the gas-phase reaction MoF6 + C6H5OH → Mo(OC6H5)F5 + HF, second reactant: a molecular model of a phenolic hydroxyl; surface modeled: an oxidised carbon mask, or a resist; ωB97X-D3(BJ); activation entropy at 298 K and 1 bar (from separated reactants, singlet path): -177.4 J/(mol K); zero-point contribution to the activation enthalpy (from separated reactants, singlet path): -1.9 kJ/mol
the first transition state in the aqueous cleavage of the Si-C bond of Si(OH)F2-CH2SiH3 (a cluster model of SiC or SiCO) by F⁻, 3 further explicit waters, etchant at 1 mol/L, associative path; at this point: Si-F forms; ωB97M-V/SMD//B3LYP-D4; Si-C Wiberg bond order (bond to the leaving group): 0.78; intrinsic atomic orbital charge on the central Si: 1.92 e; intrinsic atomic orbital charge on the leaving C: -1.14 e; Si-F Wiberg bond order (forming bond): 0.17
amorphous Si3N4 film surface with NH2 and NH site densities of 4.3 and 4.3 nm⁻², respectively, Hf(NO3)4 adsorbed, 1.16 nm² supercell, gas pressure 10 Pa; transition-state theory on HSE06-D3(BJ)//r2SCAN+rVV10 (remark: not checked against measurements; one patch of a glass that a learned potential made; the slab has a lower form); log10 of the equilibrium fractional coverage by the intact molecule, ignoring reactions (250 °C): 0.0
decomposition of surface-bound SiH2F to surface-bound SiHF and hydrogen adatom on Ir(111); r2SCAN+rVV10//rev-vdW-DF2 (remark: the same calculation in rev-vdW-DF2 missed its lab check; the saddle is mainly another motion than the bond's breaking); activation barrier from the adsorbed reactant: 0.01 eV